| crystal | space group | system | method | remark | E_form [eV] |
|---|---|---|---|---|---|
| Sc3As2Te | P63/mmc | neutral Te-on-Sc antisite (next to 3 As and 3 Te), 48-atom cell, from the pure elements | DFT-PBEsol | - | 4.77 |
| Y2ScGa6 | P-31m | neutral antisite Ga on the Sc sublattice, 54-atom cell, from the pure elements | DFT-HSE06 | doubtful: it includes the strain energy of another functional's geometry | 2.81 |
| Mg5Pt3 | P-1 | neutral Pt vacancy (8-fold site), 32-atom cell, Pt-rich | DFT-r2SCAN | doubtful: it includes the strain energy of another functional's geometry | 1.88 |
| Mg3Ir2RhSn3 | P-62m | neutral antisite Rh on the Ir sublattice, 27-atom cell, from the pure elements | DFT-HSE06 | doubtful: it includes the strain energy of another functional's geometry | -0.44 |
| ZrAg3S4 | P-43m | neutral antisite Ag on the Zr sublattice, 32-atom cell, from the pure elements | DFT-PBEsol | - | 6.36 |
| HfTi2SiO8 | P2 | neutral Ti monovacancy (site 1 of 2), 24-atom cell, from the pure elements | DFT-HSE06 | doubtful: it includes the strain energy of another functional's geometry | 15.44 |
| CaCu2GaGe | Imm2 | neutral antisite Cu on the Ge sublattice, 25-atom cell, from the pure elements | MACE-MPA-0 (machine-learned potential) | - | 0.81 |
| Ta2O5 | Cmmm | neutral O interstitial, 28-atom cell, Ta-rich | DFT-PBEsol | - | 4.55 |
| Cd6HgTe7 | P1 | neutral Cd monovacancy (site 4 of 6), 28-atom cell, from the pure elements | DFT (LDA) | - | 2.28 |
| Pd5Al3 | P6_3/mcm | neutral Xe interstitial, 32-atom cell, Al-rich | vdW-DF3-opt1 | doubtful: it includes the strain energy of another functional's geometry | 6.34 |
| Chevrel-phase YMo6S8 | - | neutral antisite Y on the Mo sublattice, 30-atom cell, from the pure elements | DFT-PBEsol | - | 0.06 |
| Rh4Sn3Sb | Pm | neutral B interstitial, 32-atom cell, from the pure elements | PET-OMAD-S (machine-learned potential) | - | 0.90 |
| In2Ga4BP7 | Cm | neutral P monovacancy (site 5 of 7), 28-atom cell, from the pure elements | DFT-r2SCAN | - | 1.82 |
| ordered LiBa0.5Ca0.5P | P-3m1 | neutral Ar interstitial, 54-atom cell, from the pure elements | DFT-HSE06 | doubtful: it includes the strain energy of another functional's geometry | 3.02 |
| Mg6In2N | P4/mmm | neutral Ne interstitial, 36-atom cell, from the pure elements | r2SCAN+D3(BJ) | - | 2.77 |
| WTi3O8 | Immm | neutral Ti vacancy (site 2 of 2), 36-atom cell, from the pure elements | rMS-RPBEl | doubtful: it includes the strain energy of another functional's geometry | 3.47 |
| ScAlN2 | P2/m | neutral N vacancy (site 3 of 4), 32-atom cell, from the pure elements | DFT-r2SCAN | - | 4.15 |
| Y8Ge3TeSe4 | R-3m | neutral interstitial Ge, 32-atom cell, from the pure elements | DFT-PBEsol | - | 2.65 |
| RbMg4Sb3 | R-3m | neutral Mg vacancy (4-fold site), 32-atom cell, from the pure elements | DFT (LDA) | doubtful: it includes the strain energy of another functional's geometry | 1.88 |
| Hf4BN3 | Pm-3m | neutral Hf vacancy (next to 6 N), 32-atom cell, from the pure elements | DFT-HSE06 | doubtful: it includes the strain energy of another functional's geometry | 2.47 |
| Al3AsSb2 | I-4m2 | neutral As monovacancy, 54-atom cell, from the pure elements | DFT-PBEsol | doubtful | 3.53 |
| W3Mo5 | Im-3m | neutral Mo vacancy (next to 2 Mo and 6 W), 32-atom cell, W-rich | DFT-HSE06 | doubtful: it includes the strain energy of another functional's geometry | 4.04 |
| MgLaScIn | F-43m | neutral Mg monovacancy, 32-atom cell, from the pure elements | MACE-MPA-0 (machine-learned potential) | - | 0.92 |
| RuNiCu8Al2 | P3m1 | neutral Al monovacancy (next to 8 Cu), 36-atom cell, from the pure elements | optPBE-vdW | doubtful | 1.22 |